We ran vdW-DF-cx on a sheet of Mo2S3Se (+2% biaxial strain in its plane) and found that its mean electron effective mass is 0.45 m_e. When monoclinic CdMg3O4 in P2/m, No. 10 is calculated with DFT-PBE, the mean electron effective mass is 0.27 m_e. We ran DFT (LDA) on α-Ge3N4 (+1.2% [0001] uniaxial strain) and found that its mean electron effective mass is 0.27 m_e. When trigonal C2SiSn in P3m1, No. 156 is calculated with DFT (LDA), the mean electron effective mass is 0.33 m_e.